First-principles data

TaLaN₃ in P1; r2SCAN shifted to the HSE06 gap; calculated absorption onset energy minus bandgap 0.18 eV; direct absorption edge (α = 10 μm⁻¹) 3.02 eV; direct absorption coefficient at 589 nm 0.00 per μm; ideal PCE at 0.5 μm absorber thickness (direct transitions only) 10.2 %
CeSrO₂Br in Cmc2₁; r2SCAN+U shifted to the HSE06 gap; calculated absorption onset energy minus bandgap 0.83 eV; direct absorption edge (α = 10 μm⁻¹) 6.18 eV; direct absorption coefficient at 589 nm 0.094 per μm; ideal PCE at 0.5 μm absorber thickness (direct transitions only) 6.9 %
AcBa₂KS₄ in P2/m; r2SCAN+rVV10 shifted to the HSE06 gap; calculated absorption onset energy minus bandgap 0.65 eV; direct absorption edge (α = 10 μm⁻¹) 3.60 eV; direct absorption coefficient at 589 nm 0.00 per μm; ideal PCE at 0.5 μm absorber thickness (direct transitions only) 5.7 %
NbP2Se6 in P1; r2SCAN+rVV10 shifted to the HSE06 gap; calculated absorption onset energy minus bandgap 0.07 eV; direct absorption edge (α = 10 μm⁻¹) 1.37 eV; direct absorption coefficient at 589 nm 6.9 per μm; ideal PCE at 0.5 μm absorber thickness (direct transitions only) 28.5 %
Cr₁₂Ga₂Zn₃S₂₄ in I4̄m2; r2SCAN shifted to the HSE06 gap; calculated absorption onset energy minus bandgap 0.44 eV; direct absorption edge (α = 10 μm⁻¹) 2.60 eV; direct absorption coefficient at 589 nm 0.50 per μm; ideal PCE at 0.5 μm absorber thickness (direct transitions only) 16.2 %
In₂AgLiS₄ in I4̄2m; r2SCAN shifted to the HSE06 gap; calculated absorption onset energy minus bandgap 0.05 eV; direct absorption edge (α = 10 μm⁻¹) 3.41 eV; direct absorption coefficient at 589 nm 0.00 per μm; ideal PCE at 0.5 μm absorber thickness (direct transitions only) 18.0 %
PuO₂Cl₂ in Pnma; r2SCAN shifted to the HSE06 gap; calculated absorption onset energy minus bandgap 0.04 eV; direct absorption edge (α = 10 μm⁻¹) 2.57 eV; direct absorption coefficient at 589 nm 0.00 per μm; ideal PCE at 0.5 μm absorber thickness (direct transitions only) 12.9 %
manganese metastannate in R3̄c; r2SCAN+U shifted to the HSE06 gap; calculated absorption onset energy minus bandgap 0.35 eV; direct absorption edge (α = 10 μm⁻¹) 4.79 eV; direct absorption coefficient at 589 nm 0.00 per μm; ideal PCE at 0.5 μm absorber thickness (direct transitions only) 5.4 %
Ta₂OTe₄Br₁₀ in P1̄; r2SCAN+rVV10 shifted to the HSE06 gap; calculated absorption onset energy minus bandgap 0.15 eV; direct absorption edge (α = 10 μm⁻¹) 1.53 eV; direct absorption coefficient at 589 nm 9.2 per μm; ideal PCE at 0.5 μm absorber thickness (direct transitions only) 28.3 %
GdNaTeS in R3m; r2SCAN+rVV10 shifted to the HSE06 gap; calculated absorption onset energy minus bandgap 0.54 eV; direct absorption edge (α = 10 μm⁻¹) 2.76 eV; direct absorption coefficient at 589 nm 0.00 per μm; ideal PCE at 0.5 μm absorber thickness (direct transitions only) 10.3 %
AgCsBr₆ in P1̄; r2SCAN+rVV10 shifted to the HSE06 gap; calculated absorption onset energy minus bandgap 0.20 eV; direct absorption edge (α = 10 μm⁻¹) 1.36 eV; direct absorption coefficient at 589 nm 21 per μm; ideal PCE at 0.5 μm absorber thickness (direct transitions only) 23.8 %
SrBiCuTe3 in P21/m; r2SCAN+rVV10 shifted to the HSE06 gap; calculated absorption onset energy minus bandgap 0.58 eV; direct absorption edge (α = 10 μm⁻¹) 2.32 eV; direct absorption coefficient at 589 nm 4.5 per μm; ideal PCE at 0.5 μm absorber thickness (direct transitions only) 18.5 %